With PBEsol on HSE06 geometries, we obtain for lutetium on the hafnium site neighboring titanium on the hafnium site in baddeleyite-type hafnium(IV) oxide (charge +1, spin 1, about C1 symmetry, nucleus: Hf with 7 O at 2.03 to 2.21 Å, 4.46 Å from the atom with the most spin) a Voronoi spin population of the atom of -0.011 electrons.
Calculations on a Si atom (bonded to 3 Si at 2.36 Å and 1 Ge at 2.40 Å; 4.1 Å from the defect's centre; 7.6 Å into the Si0.75Ge0.25 from the interface) at interstitial H (charge +1; 8.2 Å into the Si0.75Ge0.25 from the interface) in a stack of pseudomorphic Si/Si0.75Ge0.25(001) with r2SCAN ΔSCF on HSE06 geometries (remark: atoms' shifts narrowly missed their lab check; one small model of the interface; the frozen core made Si's shifts 12% too large in test molecules) yield a defect-induced shift in the Si 2p binding energy of the same atom of 0.27 eV.
With transition-state theory with Eckart tunneling on r2SCAN-D4//ωB97X-D3(BJ), we obtain for the gas-phase conversion of GaF3 to Ga(CH3S)F2 via protonolysis by CH3SH with release of HF (remark: the same calculation in ωB97M-V missed its lab check on rates; overstated, as the saddle lies below the reactants) a common logarithm of the high-pressure limiting rate coefficient in cm³ molecule⁻¹ s⁻¹ at 100 °C of -9.4, a common logarithm of the high-pressure limiting rate coefficient in cm³ molecule⁻¹ s⁻¹ at 200 °C of -9.4, a common logarithm of the high-pressure limiting rate coefficient in cm³ molecule⁻¹ s⁻¹ at 300 °C of -9.4 and a common logarithm of the high-pressure limiting rate coefficient in cm³ molecule⁻¹ s⁻¹ at 400 °C of -9.6.
With rev-vdW-DF2//r2SCAN+rVV10, we obtain for the reaction O-Fe(iPr-amd)* + NH3 → O-Fe(NH2)* + HiPr-amd (co-reactant's ligand exchange; following O-H* + Fe(iPr-amd)2 → O-Fe(iPr-amd)* + HiPr-amd; the grafted Fe is bonded to one O and one OH of the surface; iPr-amd = N,N'-diisopropylacetamidinato) on α-cristobalite SiO2(101) with 4.9 single silanols per nm² (1.63 nm² cell) (remark: not checked against measurements) an energy of adsorption before reaction, with negative values for bound states of -0.83 eV, an overall reaction energy, from separated reactants to separated products of 0.95 eV, an energy change from the separated reactants to the separated products, at the energetically preferred site found of 0.69 eV, an E(adsorbed products) − E(separated reactants), before desorption of -0.33 eV and an energy required to desorb the gaseous product of 1.28 eV.
Calculations on the RuAl(110)-supported Sb_4 cluster (bare support) (without surface reaction) with PBEsol (remark: the same calculation in r2SCAN+rVV10 missed its lab check) yield an energy difference between heaped or upright and flat-lying structures (former minus latter) of 2.51 eV.
Calculations on N2H4* dissociation to NH2NH* + H* on CH2CHCH2/Rh(211) with 2.8 CH2CHCH2 species/nm² (cell cross-section 1.07 nm^2) with harmonic transition-state theory on RPBE//rev-vdW-DF2 yield a log10(k_f/s⁻¹) at 200 °C of 6.8, a log10(k_f/s⁻¹) at 300 °C of 7.9 and a log10(k_f/s⁻¹) at 400 °C of 8.7.
With harmonic transition-state theory on r2SCAN+rVV10//rev-vdW-DF2, we obtain for the reaction Al(CH3CH(CH2)CH3)3* + Ni(tmeda)Cl2* → Al(CH3CH(CH2)CH3)3Cl* + Ni(tmeda)Cl* on Al-terminated NiAl(100) (tmeda: tetramethylethylenediamine) (remark: the same calculation in rev-vdW-DF2 missed its lab check on barriers; only an estimate, as no saddle converged) a log10 of the forward reaction rate per site in s⁻¹ at unit coverages and 200 °C of -3.9, a log10 of the forward reaction rate per site in s⁻¹ at unit coverages and 300 °C of -0.7, a log10 of the forward reaction rate per site in s⁻¹ at unit coverages and 400 °C of 1.6 and a log10 of the site-normalized backward rate constant in s⁻¹ at unit coverages, 300 °C of -0.3.
Calculations on germanium diffusion via vacancies in tungsten monocarbide (No. 187) (occupying the W lattice site, associated with a missing W atom) with PBEsol on r2SCAN geometries (remark: the same calculation in r2SCAN missed its lab check) yield an activation energy of diffusion at a fixed vacancy concentration of 2.85 eV.
Calculations on yttrium on the germanium site in α-quartz germanium(IV) oxide (No. 152) (charge +1, spin 1, about C1 symmetry, nucleus: O with 1 Ge at 1.81 Å and 1 Y at 2.44 Å, 2.91 Å from the atom with the most spin) with PBEsol on HSE06 geometries (remark: a lower, rearranged state exists; the ground state is unsure) yield an isotropic part of the ¹⁷O hyperfine tensor of -10.6 MHz, a ¹⁷O dipolar hyperfine coupling T (A∥ = a_iso + 2T) of -47.6 MHz, a ¹⁷O C_Q of -8.27 MHz and a Voronoi spin population of the atom of 0.651 electrons.
With HSE06, we obtain for indium on the gallium site neighboring a fluorine interstitial defect in wurtzite gallium mononitride (charge 0, spin 1/2, about C1 symmetry, nucleus: Ga with 4 N at 1.91 to 1.94 Å, 1.91 Å from the atom with the most spin) (remark: this charge is never the stable one; the isotropic part lacks core polarization) a ⁶⁹Ga isotropic hyperfine coupling of -97.6 MHz and a Ga-69 dipolar hyperfine constant A_dip (A∥ = A_iso + 2A_dip) of 4.19 MHz.
With r2SCAN on HSE06 geometries, we obtain for Rh on Ti's site in tetragonal SrTiO3 (I4/mcm) (charge 0, spin 1/2, about C1 symmetry, nucleus: Sr with 12 O at 2.64 to 2.88 Å, 3.36 Å from the atom with the most spin) (remark: some of the distortion may be the host's own) a ⁸⁷Sr quadrupolar coupling constant C_Q of -5.64 MHz and a Voronoi spin population of the atom of 0.001 electrons.
Calculations on the aqueous oxidation of the Ge-H bond of Ge(SiH3)3-H (a cluster model of SiGe) by H2O2 with HCl (3 further explicit waters, etchant at 1 mol/L, its parts already together, one-step oxidation) with PBE0-D3(BJ)/SMD//B3LYP-D4 (remark: this method missed its lab check; ωB97M-V's barriers for Ge and SiGe are far above those from measured etch rates) yield an activation free energy at 25 °C (largest rise from the reactants or any earlier minimum) of 105.1 kJ/mol and a common logarithm of the transition-state theory (TST) rate per bond per second with 1 molar pre-associated etchant at 25 °C of -5.6.
Calculations on missing Al atom with 2 H atoms added, near the boundary of amorphous Al2O3 on amorphous InGaZnO4 (within non-crystalline Al2O3, 1.8 Å from interface no. 1) with HISS (remark: one site in one model; shallow levels aren't counted) yield a lowest-formation-energy charge state with the Fermi level at the valence band edge of amorphous InGaZnO4 of 1 e and an equilibrium charge state at E_F = E_C in a-InGaZnO4 of -1 e.
Calculations on Ta on Ga's site in GaAl3P4 (P-43m) (an ordered alloy) with G0W0@r2SCAN + r2SCAN relaxation energies (remark: spin-orbit coupling matters here, and is left out; less sure for a partly filled d or f shell; not converged with the cell's size; not checked against measurements) yield a (+1/+2) charge transition level above the VBM of 0.86 eV.
Calculations on an O vacancy with added 2 H near the interface of amorphous Al2O3 on amorphous SiO2 (2.6 Å into the amorphous Al2O3 from interface 1) with r2SCAN (remark: one site in one model; not checked against measurements) yield an E_bind (>0 if bound) with respect to 2 separate H_i at 2.1 Å inside a-Al2O3, E_F at the a-Al2O3 conduction-band minimum of 0.02 eV.
With r2SCAN, we obtain for nitrogen on the oxygen site neighboring titanium on the hafnium site in ordered Hf0.5Zr0.5O2 (No. 7) (polar orthorhombic phase, Hf and Zr in alternate (001) planes, charge -1, on the O site with 2 Hf at 2.12 to 2.24 Å and 2 Zr at 2.15 to 2.26 Å, atom: N with 1 Ti at 1.90 Å, 2 Zr at 2.15 to 2.26 Å and 1 Hf at 2.23 Å, part of the defect) a QTAIM atomic charge of N in the ground state of -1.54 e.